First-principles data

- Rb2YGaBr6 (R-3): PET-OMAD-S (machine-learned potential) ΔE_f -1.69 eV atom⁻¹
- Zn2C3 (C2/m): RPA@r2SCAN ΔE_f 0.55 eV atom⁻¹
- In2GaAsSb2 (P-4m2): HSE06 ΔE_f -0.26 eV atom⁻¹
- GaAl2BAs4 (R3m): PBEsol+D3(BJ) ΔE_f -0.10 eV atom⁻¹
- SrMgAsH (P3m1): LDA (remark: doubtful: it relaxed to a cell whose proportions differ from the given one's by over 8%) ΔE_f -0.88 eV atom⁻¹
- Sr6S5Te (C2/m): r²SCAN ΔE_f -2.38 eV atom⁻¹
- In6Al2Sb5As3 (Cm): PET-OMat-S (machine-learned potential) ΔE_f -0.17 eV atom⁻¹
- MgSO4 (F-43m): RPA@r2SCAN ΔE_f -2.06 eV atom⁻¹; vs expt.: MgSO4 (phase not stated): formation enthalpy = -1278 kJ/mol (298 K)
- ScInPbI6 (P312): rSCAN (remark: doubtful: it includes the strain energy of another functional's geometry) ΔE_f -1.15 eV atom⁻¹
- Fe2Ni4MgHgN2 (I4/mmm): r²SCAN ΔE_f -0.06 eV atom⁻¹
- Hf3ZrCN3 (Pm-3m): HSE06 ΔE_f -1.67 eV atom⁻¹
- Hf5GeN8 (R-3m): mBEEF ΔE_f -1.43 eV atom⁻¹
- Ge4TeSe3 (R3m): LDA ΔE_f -0.19 eV atom⁻¹
- SrLaAuS3 (Cmcm): MS1 (remark: doubtful: it includes the strain energy of another functional's geometry) ΔE_f -1.69 eV atom⁻¹
- NaLi2SeCl (I4mm): HSE06 ΔE_f -1.49 eV atom⁻¹
- Zn3V2O8 (P-1): AM05 (remark: doubtful: it includes the strain energy of another functional's geometry) ΔE_f -1.88 eV atom⁻¹
- Ti2GaP (R-3m): LDA (remark: doubtful: it includes the strain energy of another functional's geometry) ΔE_f -0.80 eV atom⁻¹
- Ga4AlN5 (I-4m2): PET-MAD-S 1.6 (machine-learned potential) ΔE_f -0.87 eV atom⁻¹
- Nb2TiMo (Fm-3m): SevenNet-0 (machine-learned potential) ΔE_f -0.14 eV atom⁻¹
- Be5Hf (P6/mmm): r²SCAN ΔE_f -0.25 eV atom⁻¹
- LiOsF6 (P312): GAM ΔE_f -2.12 eV atom⁻¹
- Ga4SbPBi2 (I-4): r²SCAN ΔE_f -0.16 eV atom⁻¹
- Sn2AsSe (R-3m): HSE06 (remark: doubtful: it includes the strain energy of another functional's geometry) ΔE_f -0.16 eV atom⁻¹
- LiMgHgBi (F-43m): r2SCAN+D3(BJ) (remark: doubtful: it includes the strain energy of another functional's geometry) ΔE_f -0.35 eV atom⁻¹
- Fe2CoMn2Ni (P4mm): PBEsol (remark: doubtful) ΔE_f 0.00 eV atom⁻¹
- CdSb2 (Pna21): PET-OMat-S (machine-learned potential) ΔE_f 0.01 eV atom⁻¹
- MgNb2Ni3 (P4/mmm): mBEEF ΔE_f -0.17 eV atom⁻¹
- Ca3N2 (C2/m): PBEsol ΔE_f -0.84 eV atom⁻¹; vs expt.: Ca3N2 (Ia-3): formation enthalpy = -431 kJ/mol (single crystal, 298 K)
- Ag2Zn2AlGaTe6 (P1): PBEsol ΔE_f -0.29 eV atom⁻¹
- MnReGa2Si2 (Imma): PET-OMat-S (machine-learned potential) ΔE_f -0.26 eV atom⁻¹
- Ba4Ca2HfO8 (I4/mmm): HSE06 ΔE_f -2.82 eV atom⁻¹
- MoIr2Cu (I4/mmm): LDA ΔE_f -0.14 eV atom⁻¹